Calculated properties

According to v2-sregTM, tetragonal intermetallic FePd2Rh [#119] has a DOS within ~0.2 eV of E_F of 1.166 states/eV per atom, an average Fermi velocity of 2.619 10⁵ m/s, an electron spin polarization in an energy window around E_F of -3.57 % and a largest local spin magnetic moment μ_spin of 3.160 μB.

At the HSEsol level, rhombohedral intermetallic SrCa6 [#148] shows a calculated energy gap of 0.00 eV.

At the PET-OMat-S (machine-learned potential) level, monoclinic La6GeTe3S2 [#12] (+2.4% uniaxial strain parallel to [010]) shows a V/N of 30.8 Å3/atom.

According to rev-vdW-DF2, tetragonal CH4N2Se [#129] has an electron effective mass m* of 0.80 m_e.

At the DFT-r2SCAN level, kotulskite (PdTe) [P63/mmc] (+1.5% shear strain between [1-100] and [0001]) (remark: without LO-TO splitting) shows a highest phonon wavenumber at q = 0 (without LO–TO splitting) of 166 1/cm.

At the DFT-HSE06 level, orthorhombic intermetallic Ir3Co2 [#65] shows a V/N of 13.4 Å3/atom.

According to DFT-HSE06, tetragonal magnesium bismuth nitride (Mg4Bi2N) [#139] has a ΔH_f of -0.44 eV atom⁻¹.

At the rVV10 level, C10HgMn2O10 [P-1] (+1.5% biaxial strain in the (010) plane) shows a min. optical phonon freq. at Γ (imag. as negative) of 44.78 1/cm.

According to DFT-r2SCAN, orthorhombic Zn2Hg2S3Te [#47] has a calculated energy gap of 0.00 eV.

According to GW (G0W0 from PBE), HgGaBr4 [P-1] (+1.5% biaxial strain in the (001) plane) has a calculated lowest direct bandgap of 4.263 eV.

At the DFT (LDA) level, orthorhombic PbZn3SSe3 [#25] (+1.5% uniaxial strain parallel to [010]) shows a calculated energy gap of 0.54 eV.

At the DFT-r2SCAN level, post-perovskite magnesium metagermanate [#63] (pressurized to 2 GPa) shows an electron effective mass m* of 0.32 m_e.

At the r2SCAN+D3(BJ)-ATM level, C4H8N2O2Se [P-1] (at 1.5 GPa) shows a V/N of 8.9 Å3/atom.

According to r2SCAN+rVV10, Zn2Pb4I11Br [Pm] has an electron effective mass m* of 0.34 m_e.

At the DFT-r2SCAN level, rocksalt columbium carbide shows a DOS within ~0.2 eV of E_F of 0.352 states/eV per atom and an average Fermi velocity of 8.441 10⁵ m/s.

According to GW (G0W0 from HSE06), trigonal AlBN2 [#156] has a calculated lowest direct bandgap of 7.260 eV.